Compound  System  Method  Remark  Energy of the initial state relative to the neutral site alone and HF in the gas [eV]  Energy of the transition state relative to the neutral site alone and HF in the gas [eV]  Energy of the final state relative to the neutral site alone and HF in the gas [eV]
unbroken, regular Zn-O bond in the vicinity of the a-SiO₂-on-a-InGaZnO₄ interface (model no. 2)  0.1 Å into the amorphous SiO2 from interface 1, total charge 0, reaction: Zn-O + HF → Zn-F + H-O  HISS  one path at one site in one model; an end point may not be fully relaxed; may include a change elsewhere in the stack; not checked against measurements  0.12  0.73  -0.34
O vacancy near the interface in HfO₂/SiO₂/Si(001)  0.3 Å into the Si from interface 1, the upper (001) face of Si against SiO2, total charge 0, reaction: Si-Si + HF → Si-F + H-Si  r2SCAN+rVV10  one path at one site in one model; not checked against measurements  -0.08  1.11  -0.55